Calculated properties

PBEsol ΔSCF on r²SCAN geometries predicts that a missing N atom in wurtzite aluminum nitride (charge +3, atom: Al with 3 N at 1.80 to 1.81 Å, 2.3 Å from the defect) (remark: such values missed their lab check, which had only other elements) has a change in aluminum 2p binding energy from its perfect-crystal value of 2.07 eV.

B2GP-PLYP-D3(BJ)//ωB97X-D3(BJ) gives the gas-phase dissociation HfCl2Br2 → HfClBr2 + Cl (remark: not checked against measurements) a bond cleavage energy at 0 K of 5.26 eV.

r²SCAN+rVV10//rev-vdW-DF2 gives CH3C(CH)CH3* dissociation to CH3C(CH)CH2* + H* at the (111) surface of copper (remark: the same calculation in rev-vdW-DF2 missed its lab check) an activation energy from the adsorbed reactant of 1.01 eV.

optB88-vdW//r²SCAN+rVV10 predicts that the reaction [C6H6N]* + HfCl4 → Cl* + [C6H6N]HfCl3 at a full inhibitor layer of aniline (bound by aniline + OH* → C6H6N* + H2O; 4.5 per nm²) on a-Al2O3 with a surface OH coverage of 7.2 per nm² (1.11 nm² cell) (remark: not checked against measurements; from a constrained structure, not a true saddle; one patch of a glass that a learned potential made; the constraint may raise the top; the slab has a lower form; the true top may be higher) has a transition-state level, with the zero of energy at the separated reactants of 1.84 eV and an activation energy Ea referenced to the adsorbed state of 2.30 eV.

HSE06 on r²SCAN geometries predicts that an In atom (bonded to 5 O; 3.86 Å from the defect) at an O vacancy holding two H (charge +2; as one H on metal and a hydroxyl; the missing O was bonded to 3 In and 1 Zn; nearest metals In at 2.0 Å, In at 2.5 Å, In at 2.6 Å, Zn at 2.6 Å and In at 3.6 Å) in a-In–Ga–Zn–O with cation ratio In:Ga:Zn = 5:1:3 (remark: such values missed their lab check, which had only other elements; a learned potential made the glass) has a ¹¹⁵In C_Q of 275 MHz.

rev-vdW-DF2//r²SCAN+rVV10 predicts that the reaction Si* + F* + C2H6(g) → Si(C2H5)* + HF(g) at a top Si atom (originally bonded to 3 O and 1 F) on α-cristobalite SiO2(101) with 4.9 × 10¹⁴ F atoms per cm² (1.63 nm² cell) (remark: not checked against measurements) has a reaction energy ΔE for taking up the ligand of 1.27 eV.

hybrid DFT (HSE06) gives a missing Ti atom in anatase titanium dioxide (charge 0, spin 1, about C1 symmetry, nucleus: O with 3 Ti at 1.87 to 2.15 Å, 3.53 Å from the atom with the most spin) (remark: the state is in doubt) a smallest-magnitude principal value of the ¹⁷O hyperfine tensor of -0.09 MHz, a ¹⁷O HFC principal value Aii (second largest in magnitude) of -0.27 MHz, a ¹⁷O A-tensor eigenvalue of largest magnitude of -3.83 MHz and a core-polarization contribution to the ¹⁷O isotropic hyperfine coupling constant of 0.81 MHz.

HSE06-D3(BJ)//r²SCAN+rVV10 gives the reaction AsH3(g) → AsH2* + H* (dissociative adsorption) at neighbouring atoms of two dimers in one row (bare Si and bare Si) on clean (001) surface of silicon with 2×1 periodicity (2.36 nm² cell) (remark: not checked against measurements) a pre-reaction adsorption energy, negative when bound of -1.20 eV.

ωB97M-V//ωB97X-D3(BJ) gives gaseous Sn(CH2tBu)Cl3 (name: trichloro(neopentyl)tin) a C 2p character of the vertically ionized orbital of 49 %, a Cl 3p character of the vertically ionized orbital of 36 %, a H 1s character of the vertically ionized orbital of 5 %, a Sn 5p character of the vertically ionized orbital of 5 % and an rms radius of the hole orbital for vertical ionization of 2.5 Å.

DFT (LDA) predicts that PbTiO3 (perovskite) ((001) film at -1% biaxial strain, space group P4mm, pseudocubic axes a ≤ b) (remark: not checked against measurements; functionals give different space groups) has an avg. Ti polar shift ∥ a of 0.000 Å, an average polar shift of Ti in the b direction of 0.000 Å and a site-averaged Ti polar displacement δc of 0.251 Å.

rev-vdW-DF2 predicts that N2H4* on Ru(10-15) has a d_min(N–Ru), adsorbate N to surface Ru of 2.19 Å, a maximum N–H bond distance in the adsorbate of 1.04 Å and a d(N–N) in the adsorbate of 1.47 Å.

optB88-vdW//r²SCAN+rVV10 predicts that the reaction [C4H7O]* + Hf(NMe2)4 → NMe2* + [C4H7O]Hf(NMe2)3* (Hf(NMe2)4 = tetrakis(dimethylamido)hafnium) at a full inhibitor layer of butanal (bound by butanal → C4H7O* + H*; 3.8 per nm²) on clean C54-TiSi2(001) surface (1.57 nm² cell) (remark: not checked against measurements; other bonds change too; the slab has a lower form) has a reaction energy with the products still adsorbed, referenced to the separated reactants of -0.14 eV.